DFT results

r2SCAN gives Rb2Rh4SiAs3 (P4mm) a volumetric mass density of 6.11 g/cm³, an energy above the lowest-energy combination of other phases of 31 meV/atom, an E_coh per atom of 4.35 eV atom⁻¹ and a DOS at the Fermi level of 0.20 per eV per atom.
r2SCAN+rVV10 predicts that HgIn2SiSe4S2 (P-4) has a volumetric mass density of 5.24 g/cm³, an energy above the lowest-energy combination of other phases of 85 meV/atom and an E_coh per atom of 3.32 eV atom⁻¹.
r2SCAN gives NbS (P-6m2) a volumetric mass density of 6.64 g/cm³, an energy above the lowest-energy combination of other phases of 83 meV/atom, an E_coh per atom of 5.76 eV atom⁻¹ and a DOS at the Fermi level of 0.63 per eV per atom.
r2SCAN+D4 predicts that AlMo3Si2ON8H3 (Cm) has a volumetric mass density of 4.89 g/cm³.
r2SCAN gives the mercury niobium nitride Hg2Nb8N7 (P-3m1) a volumetric mass density of 9.89 g/cm³, an energy above the lowest-energy combination of other phases of 105 meV/atom, an E_coh per atom of 6.06 eV atom⁻¹ and a DOS at the Fermi level of 0.36 per eV per atom.
r2SCAN gives Sr2InRuO6 (Cm) a volumetric mass density of 5.91 g/cm³, an energy above the lowest-energy combination of other phases of 55 meV/atom and an E_coh per atom of 5.10 eV atom⁻¹.
r2SCAN+rVV10 predicts that Li2TiCl6 (R-3) has a volumetric mass density of 2.42 g/cm³, an energy above the lowest-energy combination of other phases of -5 meV/atom and an E_coh per atom of 3.78 eV atom⁻¹.
r2SCAN predicts that the Zr-Mn-Zn compound ZrMnZn4 (F-43m) has a volumetric mass density of 7.47 g/cm³, an energy above the lowest-energy combination of other phases of 65 meV/atom, an E_coh per atom of 2.65 eV atom⁻¹ and a DOS at the Fermi level of 0.44 per eV per atom.